## a free-standing (100) film of 6 cation layers cut from polar orthorhombic (Pca21) HfO2, polar axis c, with 2 × (O added as a peroxide) on each face per 25 Å² cell
HSE06 on r²SCAN+rVV10 geometries results
remark: this method missed its lab check; the k-mesh can miss a band edge
IE from the bulk valence band edge (two-face mean): 10.00 eV